L21 VMn$_2$Al
functional: r²SCAN
remark: doubtful
volume: 13.9 Å^3/atom

trigonal Mo2 Nb3 Ta1 (No. 164)
functional: PBEsol
volume: 16.6 Å^3/atom

Nb2W2Se7Te (Cm), +1.5% biaxial strain in the (100) plane
functional: PBE+D3(BJ)
volume: 21.5 Å^3/atom

TiMoN (I41md)
functional: PBE
volume: 12.2 Å^3/atom

monoclinic Cl2 N2 Nb1 W1 (No. 8)
functional: PBE+D3(BJ)
volume: 15.1 Å^3/atom

monoclinic C2 Ge2 Si3 Sn1 (No. 8)
functional: PBEsol
volume: 16.6 Å^3/atom

Ga3Al3P5As (Pmm2)
functional: PBE
volume: 21.3 Å^3/atom

monoclinic Ge1 N8 Si5 (No. 9), -1% (001) biaxial strain
functional: PBEsol
volume: 10.7 Å^3/atom

GeHf2O6 (C2), +3.6% biaxial strain in the (100) plane
functional: PBE
volume: 22.5 Å^3/atom

orthorhombic Hf1 O8 Si2 Zr1 (No. 21), uniaxial [100] strain of +1%
functional: PBE
volume: 11.7 Å^3/atom

orthorhombic Hf1 O8 Ti3 (No. 65), -1.5% (010) biaxial strain
functional: PBEsol
volume: 10.6 Å^3/atom

1T-HfSe$_2$
functional: rev-vdW-DF2
volume: 25.2 Å^3/atom